DFT results

crystal  space group  system  theory  remark  result
VOF  Pmmn  sheet, 1 layer  PBE+D3(BJ)  -  net moment 0.67 μB/atom
PdNi5  P2/m, monoclinic  (001)-oriented surface, 6.1 Å thin film  GGA-PBEsol  -  net moment 0.65 μB/atom
CuPt-ordered Ga2PAs  R3m  (11-20) surface, 5.9 Å film  PW91  -  ionization energy 5.15 eV
Hf2TiC3  P-3m1, trigonal  neutral titanium on the hafnium site, 24-atom supercell, referenced to the pure elements  r2SCAN+rVV10  doubtful: it includes the strain energy of another functional's geometry  defect formation energy 0.53 eV